Formula & Symmetry & Method & Calculated band gap [eV] \\
\hline
half-Heusler BiRhTi & - & hybrid DFT (HSE06) & 1.3 \\
Ge3PbTe4 & R3m, #160 & hybrid DFT (HSE06) & 0.9 \\
TlGeTaO5 & C2/c & hybrid DFT (HSE06) & 2.7 \\
Hg3Mo8Se16 & R-3m & HSE06 with spin-orbit coupling & 1.4 \\